Calculations on the dissociation of adsorbed Co(CO)4 into adsorbed Co(CO)3 and CO on the Al/Co-terminated CoAl(110) surface bearing 3.3 C2H5 per nm² (supercell area of 0.91 nm²) with rev-vdW-DF2 (remark: this method missed its lab check on clean surfaces' barriers; it may split as it lands; the barrier may be too high, as the path starts above the reactants' lowest state) yield an Ea from the adsorbed reactant of 0.90 eV. With HSE06 ΔSCF on r2SCAN+rVV10 geometries, we obtain for a C atom (in C11H22HfN3; bonded to H, 2 C and Hf; one of 4 alike) of reacted HfCp(NMe2)3 (split into C11H22HfN3 (on N and Si) and H (on N)) on bare β-Si3N4(0001) (coverage 0.67 per nm²) (remark: not checked against measurements; the surface is metastable, as it has a lower form; other products may be lower) a C 1s BE shift from gas-phase CpHf(NMe2)3 (reference atom: C bonded to H, 2 C and Hf) of 0.33 eV. Calculations on Ru-site Sn at the [1-10] symmetric tilt Σ3 (111) grain boundary in CsCl-type RuAl (solute on the Ru site 2.6 Å away from the interface plane, boundary area of 0.62 nm² per solute atom) with r²SCAN (remark: not checked against measurements) yield a segregation energy from substitutional solution in the RuAl bulk (negative when the solute is bound) of 0.39 eV. Calculations on layered hexagonal (held flat) GaN with Ca on 16.7% of the cation sites and Hf on 16.7% of the cation sites (clamped to the wurtzite phase's (0001) plane at -2% biaxial strain, one quasi-random Ga32Ca8Hf8N48 cell) with HSE06 on r2SCAN+rVV10 geometries (remark: not checked against measurements) yield a top of the valence band relative to that in the wurtzite film after aligning at the anion sites of -0.14 eV and a lowest unoccupied level with respect to that of the wurtzite film, using the anions for alignment of -0.07 eV. Calculations on a C atom (in C3H9Si; bonded to 3 H and Si; one of 3 alike) of reacted SiMe3Cl (split into C3H9Si (on O) and Cl (on Al)) on hydroxylated α-Al2O3(1-102) surface with 4.1 terminal and 4.1 bridging OH groups per nm² (areal coverage of 0.82 per square nanometer) with PBEsol ΔSCF on r2SCAN+rVV10 geometries (remark: its lab check passed, but had no case like this; other products may be lower) yield a C 1s binding energy (referenced to the vacuum level of the adsorbate-free surface, calibrated to one measured line) of 289.47 eV. Calculations on a-In-Zn-O (In:Zn = 2:1) containing an Cl_i defect (average over sites) with HSE06 + transition-state theory with r2SCAN prefactors (remark: a learned potential made the glass; not checked against measurements; a lower hop is often missed; one hop doesn't show how mobile it is) yield a log10 of the lowest-barrier hop rate per second, charge -1, Cl moving to another site, at 100 °C of -5.9, a log10 of the lowest-barrier hop rate per second, charge -1, Cl moving to another site, at 250 °C of -0.5 and a log10 of the lowest-barrier hop rate per second, charge -1, Cl moving to another site, at 400 °C of 2.4. With HSE, we obtain for Na on Al's site in wurtzite AlN (P63mc) (charge +2, spin 1, about C3v symmetry, nucleus: Al with 4 N at 1.86 to 1.92 Å, 1.92 Å from the atom with the most spin, mean of 3 alike) (remark: the ground state is unsure; may be spin-contaminated; the isotropic part lacks core polarization) a ²⁷Al isotropic hyperfine coupling constant of -12.7 MHz and a ²⁷Al anisotropic hyperfine constant b (A∥ = a + 2b) of 0.49 MHz. Calculations on monoclinic HfO2, space group P21/c, with Mg on 3.12% and W on 3.12% of cation sites (cell and ions relaxed to zero stress, single Hf30MgWO64 SQS cell) with DFT-LDA (remark: not checked against measurements) yield a ΔE vs. Pca2_1 of -47.9 meV per formula unit.